DFT results

According to r2SCAN+rVV10, monoclinic As4 Ba3 Ga2 in C2/m has a ⟨V_Bader⟩(Ba) of 28.5 Å^3, a ⟨V_Bader⟩(Ga) of 17.8 Å^3 and a ⟨V_Bader⟩(As) of 35.1 Å^3.
At the r2SCAN meta-GGA level, tetragonal Au1 Hf2 Mo1 in P4/mmm shows a ⟨V_Bader⟩(Hf) of 14.6 Å^3, a ⟨V_Bader⟩(Mo) of 21.2 Å^3 and a ⟨V_Bader⟩(Au) of 24.4 Å^3.
At the r2SCAN meta-GGA level, orthorhombic Ca4 Cu3 Ga1 in Pmm2 shows a ⟨V_Bader⟩(Ca) of 16.4 Å^3, a ⟨V_Bader⟩(Cu) of 31.5 Å^3 and a ⟨V_Bader⟩(Ga) of 34.7 Å^3.
According to r2SCAN meta-GGA, WCoP in P21/m has a ⟨V_Bader⟩(W) of 13.3 Å^3, a ⟨V_Bader⟩(Co) of 9.8 Å^3 and a ⟨V_Bader⟩(P) of 12.8 Å^3.
At the r2SCAN+rVV10 level, La8SnSb3Te4 in R-3m shows a ⟨V_Bader⟩(La) of 24.8 Å^3, a ⟨V_Bader⟩(Sn) of 44.5 Å^3, a ⟨V_Bader⟩(Sb) of 44.3 Å^3 and a ⟨V_Bader⟩(Te) of 44.1 Å^3.
According to r2SCAN meta-GGA, cubic Laves phase LaRh2 has a ⟨V_Bader⟩(La) of 19.5 Å^3 and a ⟨V_Bader⟩(Rh) of 18.3 Å^3.
According to r2SCAN+U, TlCa2PuBr8 in P2/m has a ⟨V_Bader⟩(Tl) of 31.9 Å^3, a ⟨V_Bader⟩(Ca) of 14.4 Å^3, a ⟨V_Bader⟩(Pu) of 21.8 Å^3 and a ⟨V_Bader⟩(Br) of 42.2 Å^3.
At the r2SCAN+rVV10 level, orthorhombic Fr2 Li1 Nb1 Se4 in Fddd shows a ⟨V_Bader⟩(Fr) of 44.8 Å^3, a ⟨V_Bader⟩(Li) of 3.7 Å^3, a ⟨V_Bader⟩(Nb) of 15.6 Å^3 and a ⟨V_Bader⟩(Se) of 44.1 Å^3.
At the r2SCAN+rVV10 level, monoclinic C12H16N2O4S2 in P2_1 shows a ⟨V_Bader⟩(C) of 9.4 Å^3, a ⟨V_Bader⟩(H) of 5.3 Å^3, a ⟨V_Bader⟩(O) of 17.4 Å^3, a ⟨V_Bader⟩(N) of 13.3 Å^3 and a ⟨V_Bader⟩(S) of 23.5 Å^3.
At the r2SCAN meta-GGA level, tetragonal Co1 Ir1 Sc1 Si2 in I-4m2 shows a ⟨V_Bader⟩(Sc) of 11.0 Å^3, a ⟨V_Bader⟩(Co) of 13.0 Å^3, a ⟨V_Bader⟩(Ir) of 23.3 Å^3 and a ⟨V_Bader⟩(Si) of 12.8 Å^3.
At the r2SCAN meta-GGA level, orthorhombic Rh2 Si3 Ti3 in Cmcm shows a ⟨V_Bader⟩(Ti) of 10.8 Å^3, a ⟨V_Bader⟩(Rh) of 19.2 Å^3 and a ⟨V_Bader⟩(Si) of 15.6 Å^3.
At the r2SCAN+rVV10 level, triclinic C10H10O7 in P-1 shows a ⟨V_Bader⟩(C) of 8.5 Å^3, a ⟨V_Bader⟩(H) of 4.5 Å^3 and a ⟨V_Bader⟩(O) of 16.4 Å^3.
According to r2SCAN+rVV10, BaAu2SnSe4 in I222 has a ⟨V_Bader⟩(Ba) of 29.0 Å^3, a ⟨V_Bader⟩(Au) of 27.4 Å^3, a ⟨V_Bader⟩(Sn) of 20.1 Å^3 and a ⟨V_Bader⟩(Se) of 31.5 Å^3.
At the r2SCAN meta-GGA level, tetragonal Ba1 Pd4 Si4 in I4/m shows a ⟨V_Bader⟩(Ba) of 26.5 Å^3, a ⟨V_Bader⟩(Pd) of 21.0 Å^3 and a ⟨V_Bader⟩(Si) of 13.5 Å^3.
According to r2SCAN meta-GGA, Ti6WRu5 in Immm has a ⟨V_Bader⟩(Ti) of 9.3 Å^3, a ⟨V_Bader⟩(W) of 20.3 Å^3 and a ⟨V_Bader⟩(Ru) of 19.9 Å^3.
According to r2SCAN meta-GGA, tetragonal As1 B2 Hf2 Ru5 in P4/mbm has a ⟨V_Bader⟩(Hf) of 12.1 Å^3, a ⟨V_Bader⟩(Ru) of 15.5 Å^3, a ⟨V_Bader⟩(B) of 7.7 Å^3 and a ⟨V_Bader⟩(As) of 14.4 Å^3.
At the r2SCAN meta-GGA level, orthorhombic Co6 V1 Zn5 in Cmmm shows a ⟨V_Bader⟩(V) of 9.6 Å^3, a ⟨V_Bader⟩(Co) of 12.3 Å^3 and a ⟨V_Bader⟩(Zn) of 11.5 Å^3.
According to r2SCAN+rVV10, monoclinic Ga4 Sn1 Te7 in Pc has a ⟨V_Bader⟩(Ga) of 17.9 Å^3, a ⟨V_Bader⟩(Sn) of 36.1 Å^3 and a ⟨V_Bader⟩(Te) of 41.6 Å^3.
According to r2SCAN meta-GGA, monoclinic Au1 Nb1 V1 in Cm has a ⟨V_Bader⟩(Nb) of 15.6 Å^3, a ⟨V_Bader⟩(V) of 12.0 Å^3 and a ⟨V_Bader⟩(Au) of 21.3 Å^3.
At the r2SCAN meta-GGA level, MgZrZn in P4mm shows a ⟨V_Bader⟩(Mg) of 12.7 Å^3, a ⟨V_Bader⟩(Zr) of 22.0 Å^3 and a ⟨V_Bader⟩(Zn) of 23.7 Å^3.
According to r2SCAN+rVV10, Cs3Tl2Cl9 in R-3c has a ⟨V_Bader⟩(Cs) of 36.7 Å^3, a ⟨V_Bader⟩(Tl) of 18.0 Å^3 and a ⟨V_Bader⟩(Cl) of 31.0 Å^3.
According to r2SCAN+rVV10, monoclinic C7H14CuN4S2 in P2_1 has a ⟨V_Bader⟩(Cu) of 11.2 Å^3, a ⟨V_Bader⟩(C) of 9.0 Å^3, a ⟨V_Bader⟩(N) of 14.2 Å^3, a ⟨V_Bader⟩(H) of 5.9 Å^3 and a ⟨V_Bader⟩(S) of 29.6 Å^3.
At the r2SCAN meta-GGA level, orthorhombic Nb5 Sc1 in Cmmm shows a ⟨V_Bader⟩(Sc) of 11.4 Å^3 and a ⟨V_Bader⟩(Nb) of 20.2 Å^3.
According to r2SCAN meta-GGA, trigonal Ac1 Al1 Mo1 O6 in P312 has a ⟨V_Bader⟩(Al) of 3.2 Å^3, a ⟨V_Bader⟩(Ac) of 22.2 Å^3, a ⟨V_Bader⟩(Mo) of 8.4 Å^3 and a ⟨V_Bader⟩(O) of 14.3 Å^3.